Simulation summary

| crystal | space group | theory | calculated least direct gap [eV] | calculated band gap with spin-orbit coupling [eV] |
|---|---|---|---|---|
| NaNb2WO8 | #2 | r2SCAN+U | 1.26 | 1.09 |